At the r²SCAN level, CrRh₂Si (I4/mmm) shows an occupation n_4d per Rh atom of 8.3, a rhodium 4d band centre (filled states only, Fermi level at zero) of -3.35 eV, an occupation n_3d per Cr atom of 4.9, a chromium 3d band centre (filled states only, Fermi level at zero) of -2.38 eV, an occupation n_3p per Si atom of 2.8 and a silicon 3p band centre (filled states only, Fermi level at zero) of -4.69 eV.

According to r²SCAN, Ga₄Pd₅Y₂ (Fmmm) has an occupation n_4p per Ga atom of 2.2 and a gallium 4p band centre (filled states only, Fermi level at zero) of -3.29 eV.

According to r2SCAN+rVV10, BrNdO₃Te (P4/nmm) has an occupation n_5d per Nd atom of 1.2, a mean energy of the filled neodymium 5d states measured from the valence band edge of -3.72 eV, an occupation n_5s per Te atom of 1.5, a mean energy of the filled tellurium 5s states measured from the valence band edge of -9.09 eV, an occupation n_5p per Te atom of 1.9 and a mean energy of the filled tellurium 5p states measured from the valence band edge of -4.68 eV.

At the r²SCAN level, barium hexafluoropalladate(IV) (R-3) shows an occupation n_5p per Ba atom of 6.0, a mean energy of the filled barium 5p states measured from the valence band edge of -9.62 eV, an occupation n_4d per Pd atom of 7.5, a mean energy of the filled palladium 4d states measured from the valence band edge of -3.27 eV, an occupation n_2p per F atom of 5.6 and a mean energy of the filled fluorine 2p states measured from the valence band edge of -2.52 eV.